Calculations on the gas-phase dissociative ionization e⁻ + SiHMe2Cl → SiHMe2⁺ + Cl + 2 e⁻ with r²SCAN-D4//ωB97X-D3(BJ) (remark: not checked against measurements) yield a thermochemical threshold at 0 K of 11.67 eV.
With TASK on r²SCAN geometries, we obtain for bulk SiGe (F-43m) in which 1.56% of the silicon sites are occupied by gallium (impurity density 3.7×10²⁰ cm⁻³) (ordered alloy, periodic array of neutral dopants, at the undoped r2SCAN lattice, no spin-orbit coupling) (remark: not checked against measurements) a Fermi energy measured down from the top of the valence band in the dopant-free host with as many holes and a uniform neutralizing background of 0.213 eV.
Calculations on Al(CH3)2Br* → Al(CH3)2* + Br* on Mo(111) with r²SCAN+rVV10//rev-vdW-DF2 (remark: the same calculation in rev-vdW-DF2 missed its lab check) yield an activation barrier relative to the adsorbed reactant of 0.23 eV and an E_TS relative to the gas-phase reactant of -3.64 eV.
Calculations on a substitutional C impurity at a lattice site 5.2 Å beneath the (110) surface of Rh (C relaxes off the site) with BEEF-vdW on rescaled rev-vdW-DF2 geometries (remark: the same calculation in rev-vdW-DF2 missed its lab check on pure metals) yield a ΔE for host + CH4(g) → host with C in place of one Rh + 2 H2(g) + Rh(s) of 3.31 eV.